crystal  case  theory  remark  O 1s binding energy shift in the initial-state approximation, relative to the O mean in the pristine film [eV]
amorphous InGaZnO4 of low density (5.24 g/cm³)  O atom (neighbours Ga at 1.87 Å (which has 4 O), Zn at 2.08 Å (4 O), Zn at 2.13 Å (4 O), In at 2.19 Å (6 O)), defect-free, quenched sample 2  r2SCAN  not checked against measurements; a learned potential made the glass  0.30